{"compound": "surface step CHCHCCH* + O* → CHCCHC* + OH* on the (101̄5) face of ruthenium", "method": "optB88-vdW//rev-vdW-DF2", "remark": "not checked against measurements", "reaction energy relative to isolated adsorbed species, without coadsorbate interactions [eV]": 0.20}